Calculated properties

r2SCAN+rVV10 predicts that the reaction Al(dmae)2* + Hdmae(g) → Al(dmae)3* + H* (on O) (dmae = 2-dimethylaminoethoxide) at a top Al atom (originally bonded to 3 O) on pristine α-Al2O3(0001) (1.37 nm² surface cell) (remark: not checked against measurements; a state may be metastable; crowded by its periodic images) has a reaction energy ΔE for taking up the ligand of -1.69 eV.
LAK on r2SCAN geometries predicts that an In atom (bonded to 5 O; to 6 O without the defect; 2.42 Å from the defect) at an O vacancy (charge 0; the missing O was bonded to 2 In and 1 Ga; nearest metals Ga at 1.9 Å, In at 1.9 Å, In at 2.4 Å, Zn at 3.3 Å and Zn at 3.4 Å) in amorphous InGaZnO4 of low density (4.75 g/cm³) (remark: such values missed their lab check, which had only other elements; a learned potential made the glass; the structure isn't a minimum in HSE06) has a quadrupole coupling constant C_Q of ¹¹⁵In of 180 MHz.
rev-vdW-DF2 predicts that the band of the Si-N stretch of NH bonded to Hf and Si (mixed with the motion of the slab's own bonds; one mode per cell) at the reacting site after the step N-H* + HfCl4 → N-HfCl3* + HCl on alpha-cristobalite SiO2 (101) surface carrying 4.9 × 10¹⁴ NH2/cm² (cell area 1.6 nm²) (remark: one of several forms of this termination; the product may have lower forms) has an average length of the bonds undergoing the stretching vibration of 1.705 Å.
a collision-limit estimate on PBE0-D3(BJ) predicts that the gas-phase reaction Sn(CF3)Cl3 → Sn(CF3)Cl2 + Cl (remark: not checked against measurements) has an upper-limit estimate of log10(k∞ / s⁻¹) at T = 200 °C of -20.8, an upper-limit estimate of log10(k∞ / s⁻¹) at T = 300 °C of -14.1 and an upper-limit estimate of log10(k∞ / s⁻¹) at T = 400 °C of -9.4.